Co3Au (space group Pm-3m) by SevenNet-0 (machine-learned potential) → polycrystalline shear modulus in the Voigt-Reuss-Hill approximation 60.79 GPa, Young's modulus (Voigt–Reuss–Hill average) 166.1 GPa, maximum phonon frequency at Γ (simulation cell) 174.8 cm⁻¹, ΔH_mix from the Fm-3m end members Au and Co 214.9 meV atom⁻¹, polycrystalline Poisson's ratio ν (Hill average) 0.366, longitudinal sound speed in the polycrystalline material 4.862 km/s
(11-20) InGa2P2Sb surface (space group P3m1), slab thickness = 6.1 Å by PBEsol → EA 4.81 eV
4Hb-TaSe2 (space group P63/mmc), sheet, 1 layer by PBE+D3(BJ) (remark: doubtful) → cleaving energy 0.69 J/m^2
palladium, (10-10) film, ~14 Å thick, outermost Pd replaced by Rh by r²SCAN (remark: doubtful) → magnetic moment per atom 0.00 μB/atom